Calculated properties

DFT (r2SCAN) predicts that substitutional Ta on the Sc site at the Σ5 (210)[001] symmetric tilt grain boundary in L1₂-ordered Al$_3$Sc (replacing the least crowded scandium atom, one solute atom for every 1.12 nm²) (remark: not checked against measurements) has an E$_{seg}$ relative to a substitutional site in bulk Al$_3$Sc (negative if bound) of 0.68 eV.